Ca₂GaON in P4/nmm | DFT-r2SCAN | magnetic moment: 0.00 μB per atom
Zr₃Nb₂Sn₃ in P6₃/mcm | DFT-r2SCAN | magnetic moment: 0.00 μB per atom
CsNaFe₂Si₂O₈ in P2₁ | r2SCAN+U+rVV10 | magnetic moment: 0.00 μB per atom
K3CuO3 in P42/mnm | r2SCAN+U | magnetic moment: 0.00 μB per atom
K₁₄TlY₁₀Sc₅S₃₀ in C2 | DFT-r2SCAN | magnetic moment: 0.00 μB per atom
Ta₂N in P-3m1 | DFT-r2SCAN | magnetic moment: 0.00 μB per atom
Ta₈WRe₃Au₁₂ in P4/mmm | DFT-r2SCAN | magnetic moment: 0.00 μB per atom
ZrCoRuIn in F-43m | r2SCAN+rVV10 | magnetic moment: 0.00 μB per atom
SrZn(CN₂)₂ in Pnma | r2SCAN+rVV10 | magnetic moment: 0.00 μB per atom
CsHgSb in C2/m | r2SCAN+rVV10 | magnetic moment: 0.00 μB per atom
Mo3B2S9 in P-62m | r2SCAN+rVV10 | magnetic moment: 0.00 μB per atom
Sr₆Ca₂ScO₉ in P-31m | DFT-r2SCAN | magnetic moment: 0.00 μB per atom